{"formula": "BeZnSeTe", "sg": "I-4m2", "xc": "r2SCAN+D3(BJ)", "E_f [eV atom⁻¹]": -0.62}
{"formula": "Sb4N6Se", "sg": "Pnnm", "xc": "r2SCAN+D4", "effective mass of electrons [m0]": 0.31}
{"formula": "Mn5PtCo6", "sg": "Cmmm", "xc": "mBEEF", "near-EF spin polarization [%]": 14.03, "largest local magnetic moment (spin contribution) [Bohr magnetons]": 3.500}
{"formula": "ordered Si0.375Ge0.625", "sg": "P-43m", "xc": "DFT-r2SCAN", "V/N [A^3/atom]": 21.7}